At the LAK ΔSCF on r²SCAN geometries level, indium gallium oxide (amorphous, 3 In per 1 Ga) (defect-free) (remark: such values missed their lab check; a learned potential made the glass) shows a change in mean BE(O 1s) − BE(Ga 2p), quenched minus crystalline β-Ga2O3, mean of 8 quenched samples of -0.40 eV, a change in the mean binding-energy difference O 1s minus Ga 2p relative to crystalline β-Ga2O3, lowest of 8 quenched samples of -0.47 eV, a shift of the mean BE(O 1s) − BE(Ga 2p) versus crystalline β-Ga2O3, maximum over 8 quenched samples of -0.30 eV, a 1σ scatter of the shift in mean BE(O 1s) − mean BE(Ga 2p) over 8 quenched structures of 0.06 eV, a change in mean BE difference (O 1s minus In 3d) relative to crystalline In2O3, 8-sample quench average of -0.02 eV and a Δ⟨BE(O 1s) − BE(In 3d)⟩ vs crystalline In2O3, min over 8 quenched samples of -0.09 eV.

According to HSE06 ΔSCF on r²SCAN geometries, gallium zinc oxide (amorphous, 5 Ga per 1 Zn) (defect-free, quenched sample 8) (remark: such values missed their lab check; a learned potential made the glass) has an average O 1s − Ga 2p core-level binding energy difference minus that of crystalline β-Ga2O3 of -0.07 eV and an avg. O 1s − Zn 2p BE separation shift (sample minus ZnO crystal) of 0.00 eV.